Calculated properties

1. monoclinic SrRhGa11 (space group C2/m): DFT (r2SCAN) imaginary part of the dielectric constant due to interband transitions at 3 eV 17, imaginary part of the dielectric constant due to interband transitions at 5 eV 5.1
2. ZrTi2Pd9 (space group P4/mmm): DFT (r2SCAN) imaginary part of the dielectric constant due to interband transitions at 3 eV 27, imaginary part of the dielectric constant due to interband transitions at 5 eV 6.8
3. SrZnAl2 (space group Cmcm): DFT (r2SCAN) imaginary part of the dielectric constant due to interband transitions at 3 eV 15, imaginary part of the dielectric constant due to interband transitions at 5 eV 4.3
4. ScFeCoB2 (space group I-4m2): DFT (r2SCAN) imaginary part of the dielectric constant due to interband transitions at 3 eV 14, imaginary part of the dielectric constant due to interband transitions at 5 eV 7.2
5. tetragonal La5AuTe4 (space group I4/m): r2SCAN+rVV10 imaginary part of the dielectric constant due to interband transitions at 3 eV 4.7, imaginary part of the dielectric constant due to interband transitions at 5 eV 8.2
6. rhombohedral Mg2Pd2In (space group R-3m): DFT (r2SCAN) imaginary part of the dielectric constant due to interband transitions at 3 eV 9.6, imaginary part of the dielectric constant due to interband transitions at 5 eV 4.9
7. orthorhombic LaZnIn2 (space group Cmcm): DFT (r2SCAN) imaginary part of the dielectric constant due to interband transitions at 3 eV 16, imaginary part of the dielectric constant due to interband transitions at 5 eV 6.2
8. NiSbTe (space group P21/c): DFT (r2SCAN) imaginary part of the dielectric constant due to interband transitions at 0.5 eV 57, imaginary part of the dielectric constant due to interband transitions at 0.75 eV 29, imaginary part of the dielectric constant due to interband transitions at 1 eV 23, imaginary part of the dielectric constant due to interband transitions at 1.25 eV 24, imaginary part of the dielectric constant due to interband transitions at 1.5 eV 25, imaginary part of the dielectric constant due to interband transitions at 2 eV 26
9. YPt2GaGe (space group P4/nmm): DFT (r2SCAN) imaginary part of the dielectric constant due to interband transitions at 3 eV 8.8, imaginary part of the dielectric constant due to interband transitions at 5 eV 7.8
10. NaZn13-type LaCu13: DFT (r2SCAN) imaginary part of the dielectric constant due to interband transitions at 0.5 eV 128, imaginary part of the dielectric constant due to interband transitions at 0.75 eV 59, imaginary part of the dielectric constant due to interband transitions at 1 eV 31, imaginary part of the dielectric constant due to interband transitions at 1.25 eV 22, imaginary part of the dielectric constant due to interband transitions at 1.5 eV 17, imaginary part of the dielectric constant due to interband transitions at 2 eV 11
11. Ti2Cu3Si (space group P63/mmc): DFT (r2SCAN) imaginary part of the dielectric constant due to interband transitions at 3 eV 12, imaginary part of the dielectric constant due to interband transitions at 5 eV 8.1
12. monoclinic Ba3Au3Zn8 (space group C2/m): DFT (r2SCAN) imaginary part of the dielectric constant due to interband transitions at 0.5 eV 102, imaginary part of the dielectric constant due to interband transitions at 0.75 eV 64, imaginary part of the dielectric constant due to interband transitions at 1 eV 39, imaginary part of the dielectric constant due to interband transitions at 1.25 eV 29, imaginary part of the dielectric constant due to interband transitions at 1.5 eV 23, imaginary part of the dielectric constant due to interband transitions at 2 eV 14
13. tetragonal Ti5Mn2Ga (space group I4/mmm): DFT (r2SCAN) imaginary part of the dielectric constant due to interband transitions at 3 eV 21, imaginary part of the dielectric constant due to interband transitions at 5 eV 8.4
14. hexagonal SrMg6Au4 (space group P-6m2): DFT (r2SCAN) imaginary part of the dielectric constant due to interband transitions at 3 eV 5.5, imaginary part of the dielectric constant due to interband transitions at 5 eV 3.7
15. ScTi2Co2 (space group P4/mbm): DFT (r2SCAN) imaginary part of the dielectric constant due to interband transitions at 0.5 eV 62, imaginary part of the dielectric constant due to interband transitions at 0.75 eV 39, imaginary part of the dielectric constant due to interband transitions at 1 eV 34, imaginary part of the dielectric constant due to interband transitions at 1.25 eV 37, imaginary part of the dielectric constant due to interband transitions at 1.5 eV 32, imaginary part of the dielectric constant due to interband transitions at 2 eV 23
16. orthorhombic MoPt2Si3 (space group Pmc21): DFT (r2SCAN) imaginary part of the dielectric constant due to interband transitions at 0.5 eV 20, imaginary part of the dielectric constant due to interband transitions at 0.75 eV 8.8, imaginary part of the dielectric constant due to interband transitions at 1 eV 7.4, imaginary part of the dielectric constant due to interband transitions at 1.25 eV 7.8, imaginary part of the dielectric constant due to interband transitions at 1.5 eV 12, imaginary part of the dielectric constant due to interband transitions at 2 eV 18
17. orthorhombic YSc2Ni4Si4 (space group Immm): DFT (r2SCAN) imaginary part of the dielectric constant due to interband transitions at 0.5 eV 24, imaginary part of the dielectric constant due to interband transitions at 0.75 eV 17, imaginary part of the dielectric constant due to interband transitions at 1 eV 16, imaginary part of the dielectric constant due to interband transitions at 1.25 eV 24, imaginary part of the dielectric constant due to interband transitions at 1.5 eV 20, imaginary part of the dielectric constant due to interband transitions at 2 eV 19
18. cubic W3Ir2N (space group P4132): DFT (r2SCAN) imaginary part of the dielectric constant due to interband transitions at 3 eV 26, imaginary part of the dielectric constant due to interband transitions at 5 eV 12
19. tetragonal Pd9AgZn2 (space group P4/mmm): DFT (r2SCAN) imaginary part of the dielectric constant due to interband transitions at 0.5 eV 137, imaginary part of the dielectric constant due to interband transitions at 0.75 eV 51, imaginary part of the dielectric constant due to interband transitions at 1 eV 27, imaginary part of the dielectric constant due to interband transitions at 1.25 eV 22, imaginary part of the dielectric constant due to interband transitions at 1.5 eV 20, imaginary part of the dielectric constant due to interband transitions at 2 eV 17
20. Zr2V3Mo (space group R-3m): DFT (r2SCAN) imaginary part of the dielectric constant due to interband transitions at 3 eV 20, imaginary part of the dielectric constant due to interband transitions at 5 eV 11
21. orthorhombic Ca2Ni2Ge (space group Fdd2): DFT (r2SCAN) imaginary part of the dielectric constant due to interband transitions at 3 eV 8.2, imaginary part of the dielectric constant due to interband transitions at 5 eV 5.1
22. orthorhombic SrAgIn (space group Pnma): DFT (r2SCAN) imaginary part of the dielectric constant due to interband transitions at 0.5 eV 41, imaginary part of the dielectric constant due to interband transitions at 0.75 eV 40, imaginary part of the dielectric constant due to interband transitions at 1 eV 39, imaginary part of the dielectric constant due to interband transitions at 1.25 eV 31, imaginary part of the dielectric constant due to interband transitions at 1.5 eV 27, imaginary part of the dielectric constant due to interband transitions at 2 eV 22
23. orthorhombic La2Pt3Al5 (space group Ibam): DFT (r2SCAN) imaginary part of the dielectric constant due to interband transitions at 3 eV 12, imaginary part of the dielectric constant due to interband transitions at 5 eV 9.2
24. orthorhombic Pd6Ag5Te (space group Immm): DFT (r2SCAN) imaginary part of the dielectric constant due to interband transitions at 0.5 eV 81, imaginary part of the dielectric constant due to interband transitions at 0.75 eV 58, imaginary part of the dielectric constant due to interband transitions at 1 eV 39, imaginary part of the dielectric constant due to interband transitions at 1.25 eV 27, imaginary part of the dielectric constant due to interband transitions at 1.5 eV 23, imaginary part of the dielectric constant due to interband transitions at 2 eV 15